Ca2LaSnO (P4/mmm, no. 123) by r²SCAN → electronic density of states N(E_F) with SO coupling 0.58 per eV per atom
MnIrO4 (I41md, no. 109) by r2SCAN+U → electronic density of states N(E_F) with SO coupling 0.40 per eV per atom
La2Mg4AgAu (Amm2, no. 38) by r²SCAN → electronic density of states N(E_F) with SO coupling 0.60 per eV per atom
Y4HfZn5 (P4/mmm) by r²SCAN → electronic density of states N(E_F) with SO coupling 0.83 per eV per atom, cohesive energy per atom with spin-orbit coupling (SOC) 3.30 eV per atom
NiCo5Te12 (C2/m, no. 12) by r2SCAN+rVV10 → electronic density of states N(E_F) with SO coupling 0.41 per eV per atom
Ti3PtC (Cmcm, no. 63) by r²SCAN → electronic density of states N(E_F) with SO coupling 0.49 per eV per atom, cohesive energy per atom with spin-orbit coupling (SOC) 6.24 eV per atom
Co5NiPt4 (Pmmm, no. 47) by r²SCAN → electronic density of states N(E_F) with SO coupling 0.67 per eV per atom, cohesive energy per atom with spin-orbit coupling (SOC) 4.92 eV per atom
Ag3Sn (Fm-3m, no. 225) by r²SCAN → electronic density of states N(E_F) with SO coupling 0.22 per eV per atom